HSE06 gives the (10-10) surface of Pd5Sn in R32 (8.3 Å film) a work function Φ of 4.8 eV. rVV10 gives an atomically thin sheet of HfP₂O₆F₂ in P3̄m1, #164 (N = 2 layers) a cleavage energy E_cl of 0.3 J/m². HSE06 gives a (001) film of Sc3Ga2N5 (about 8 Å thick ({110} on the underlying cubic axes), with P for the outermost N) (remark: doubtful: this k-mesh is coarse for a metal) a work function Φ of 4.4 eV. HSE06 predicts that the point defect In_{Zn} in BaZnSe₂ in P4₂/m, #84 (substitution level 1/8) has a calculated widest gap in the density of states around E_F of 1.960 eV, a calculated highest occupied to lowest unoccupied eigenvalue gap of 0.413 eV, a net magnetic moment of the simulation cell (spin only) of 1 μB and a highest spin magnetic moment among all atomic sites of 0.197 μB. r2SCAN+D3(BJ)-ATM predicts that As substituting for Se (4-fold site) in CaY2Se4 in P2/m (1 in 16) has a net magnetic moment of the simulation cell (spin only) of 1 μB and a highest spin magnetic moment among all atomic sites of 0.504 μB. HSE03 gives the NbFeGe (001) surface in Pnma, #62 (10.5 Å slab) a work function Φ of 4.0 eV. PET-OMat-S (machine-learned potential) predicts that Hf3Co2Cu2Au in Ama2 has a Hill-averaged shear modulus G_H of 52.04 GPa, an E_VRH of 139.2 GPa, a highest zone-center phonon frequency of the computed cell of 216.8 cm^-1, an excess enthalpy over a mechanical mixture of P6̄2m Hf₃Co₂Au₃ and P6̄2m Hf₃Co₂Cu₃ of -9.604 meV atom⁻¹, a ν (Hill average) of 0.338 and an aggregate compressional wave velocity V_P of 4.091 km s⁻¹. r2SCAN gives the neutral point defect V_{Te} in Zn₂GeTe₄ in I4̄2m, #121 (supercell of 35 atoms) an average outward breathing displacement of the defect's nearest neighbours of 0.247 Å and a maximum displacement of a host atom from its unrelaxed position of 0.604 Å. HSE06+D3(BJ) gives Ti substituting for V in V2NbMoS8 in Imm2 (1 in 4) a net magnetic moment of the simulation cell (spin only) of 3.002 μB and a highest spin magnetic moment among all atomic sites of 1.091 μB. PBEsol predicts that the neutral point defect Teᵢ in AuAsTe₄ in C2/m, #12 (supercell of 36 atoms) has a DOS near E_F (about ±0.4 eV) of 0.497 states/eV per atom. r2SCAN+D3(BJ)-ATM gives the ScNbRuRh (110) surface in F4̄3m, #216 (8.9 Å slab) a work function Φ of 4.2 eV. r2SCAN predicts that Ti substituting for Si in Zn2SiO4 in I-42d (1 in 4) has an energy of substitution of -0.4 eV. BEEF-vdW predicts that ZrNi₂Si in P6₃/mmc, #194 (remark: doubtful: it includes the strain energy of another functional's geometry) has a ΔE_f of -0.7 eV per atom. LDA predicts that a neutral O interstitial in Ga5N4As in R3m (30-atom cell) has a DOS near E_F (about ±0.4 eV) of 0.054 states/eV per atom. HSE06 predicts that the (100) surface of PdAu2Al6 in Immm (6.3 Å film) has a calculated energy gap of 0.0 eV. HSE06 predicts that the BaCaCdAs₂ (100) surface in Cmc2₁, #36 (4.4 Å slab) has an IP of 2.9 eV. PET-OMat-S (machine-learned potential) predicts that the La₂PdIn₂ (010) surface in C2/m, #12 (6.0 Å slab) has a surface energy γ of 0.8 J/m². HSE06 gives Au substituting for Cd (site 1 of 4) in Cd4Zn2S5Se in P3m1 (1 in 12) (remark: doubtful: the run may have ended in a false, metastable or unconverged electronic or spin state) a calculated widest gap in the density of states around E_F of 1.155 eV, a net magnetic moment of the simulation cell (spin only) of 0.000 μB and a highest spin magnetic moment among all atomic sites of 0.000 μB. HSE06 gives Zr₃Pt₃ZnAl₂ in Amm2, #38 a calculated energy gap of 0.0 eV. r2SCAN+D3(BJ) gives Mg4AlGa3S10 in Cm a cell volume per atom of 20 Å³/atom. LDA predicts that the (100) surface of Co4Pd3 in Immm (6.5 Å film) has a DOS near E_F (about ±0.2 eV) of 0.974 states/eV per atom, a degree of spin polarisation around E_F of -59.92 % and a highest spin magnetic moment among all atomic sites of 1.995 μB. PBEsol predicts that Nb2W4C3N3 in P3m1 has a ΔE_f of -0.5 eV per atom. HSE06 gives the PdAgSn₄ (101) surface in P4/mmm, #123 (15.1 Å slab) a DOS near E_F (about ±0.2 eV) of 0.407 states/eV per atom. r2SCAN+D4 gives a neutral B interstitial in Sb3Te2S in P-3m1 (48-atom cell, from the pure elements) (remark: doubtful) an E_f of 2.5 eV.